[r²SCAN] interstitial carbon in the asymmetric (-5 -3 4)/(-3 2 1) boundary with 31° misorientation in θ-phase CuAl₂, rank 50 among 95 sites, lowest MLIP energy first, solute density 0.91 nm⁻² (remark: not checked against measurements): segregation energy E_seg referenced to the lowest-energy site in bulk CuAl₂ (negative = favorable) = 0.32 eV